Calculated properties

r2SCAN meta-GGA predicts that Ba<sub>3</sub>MgN<sub>2</sub>O (space group P4/mmm, #123) has a calculated electronic band gap of 0.39 eV.